First-principles data

compound & system & theory & remark & result \\
\hline
N-precovered Ru(0001) (3.9 N per nm²) with adsorbed CH3CC & lateral cell area: 1.02 nm² & optB88-vdW//rev-vdW-DF2 & the same calculation in rev-vdW-DF2 missed its lab check on clean surfaces; the search may have missed a lower arrangement of the layer & formation energy with CH4(g) and H2(g) as reference states 2.95 eV; ΔΔE_ads vs. clean surface (positive = weaker binding) 0.61 eV \\
cyclo[C(CH2CH3)(O)CCCHCHCH] adsorbed on Mo(321) & - & RPBE//rev-vdW-DF2 & the same calculation in rev-vdW-DF2 missed its lab check & formation energy taking CH4(g), H2O(g) and H2(g) as reference states 8.38 eV \\